Formula; Symmetry; Case; Theory; Remark; Result
ZrFe0.5Co0.5Si; Pnma; random alloy; r²SCAN; -; volume per atom 15.1 Å3/atom
silver tantalum sulfide (AgTaS3); Cmcm; Ta vacancy (V_Ta), in the growth limit that most favours this defect; r2SCAN with HSE06 band edges; further charges may be stable; "formation energy (charge +1, Fermi level at VBM) 2.61 eV; formation energy (charge -1, Fermi level at VBM) 2.84 eV; formation energy (charge -2, Fermi level at VBM) 3.96 eV; formation energy (charge -3, Fermi level at VBM) 4.41 eV"